First-principles data

Within MS-PBEl, AlW$_{2}$ in #164 is found to have a calculated electronic band gap of 0.0 eV. CaGaI$_{3}$ in #12 was studied in PET-OMAD-S (machine-learned potential) (remark: without LO-TO splitting), where its maximum zone-center phonon frequency (no LO-TO splitting) equals 183 cm⁻¹. Within HSE06, a (11$\bar{2}$0)-oriented surface of C$_{4}$MoSi$_{2}$Ta in #156 (7.8 Å thin film) is found to have a calculated electronic band gap of 0.0 eV. Within r2SCAN, AuSnU in #194 is found to have a magnetic moment of 1.0 Bohr magnetons per atom. Within evGW0@r²SCAN, Zn4SSeTe2 in R3m, rhombohedral is found to have a calculated maximum gap around the Fermi energy of 1.574 eV and a calculated gap between the highest occupied and lowest unoccupied levels of 1.574 eV. Within PBEsol, a (010)-oriented surface of CoSn$_{4}$ in #68 (17.2 Å thin film) is found to have a mean NN distance of 2.644 Å, a geometric slab thickness excluding atomic radii of 14.30 Å and a minimum nearest-neighbour distance of 2.605 Å. CS$_{3}$Y$_{4}$ in #139 was studied in HSE06, where its DOS near E$_{F}$ (about ±0.4 eV) equals 0.252 states/eV per atom. Within r2SCAN, the (010) surface of GaAlN2 in Pna21 (6.3 Å film) is found to have a surface energy of 2.2 J/m2. Within r2SCAN, a neutral vacant As site (VAs) in Al$_{4}$AsSb$_{3}$ in #121 (32-atom supercell) (remark: doubtful) is found to have a total spin magnetic moment of the cell of 0.333 μ_B and a highest spin magnetic moment among all atomic sites of 0.053 μ_B. Ag$_{3}$Au$_{4}$Cd$_{2}$ in #12 was studied in r2SCAN, where its heat of formation equals -0.1 eV/atom. Within HSE06, MnRe$_{3}$Si$_{4}$Sr$_{4}$ in #121 (remark: not the ground state) is found to have a heat of formation of -0.3 eV/atom. Within HISS, a (001)-oriented surface of Ca$_{2}$CdO$_{3}$ in #71 (20.0 Å thin film) is found to have a calculated electronic band gap of 3.2 eV.